Compound, Symmetry, Case, Theory, Result
Hf2Zr2S7Se, P3m1, -1% uniaxial strain along [0001], r2SCAN, theoretical band gap 0.77 eV
MgPbSSe, R3m, +2.4% uniaxial strain along [0001], PET-OMat-S (machine-learned potential), "energy relative to the unstrained cell 3.181 meV/atom; uniaxial stress, positive in tension 1.825 GPa"
Cl₂F₂KV, P4/mmm, -, HSE06, largest spin moment on one atom 1.862 μB
Mo₂ReS₈V, Imm2, -, optB88-vdW, mean electron effective mass 0.74 electron masses
As₂Ga₇P₂Sb₃, R3m, -, r2SCAN, lattice constant a 4.110 Å; lattice constant c 70.59 Å; density 5.139 g/cm³; mean distance to the nearest neighbour 2.465 Å
C₅GeSi₄Sn₂, Pmm2, -, PET-OMat-S (machine-learned potential), formation energy 0.35 eV per atom
Sc3AlSe3S3, R3, -, r2SCAN, hole mass (harmonic mean over directions) 0.488 m_e
FeAsP, P2/m, on the lattice of RuAsP, HSE06, mean distance to the nearest neighbour 2.370 Å; mean distance from the Fe site to its 6 nearest neighbours 2.387 Å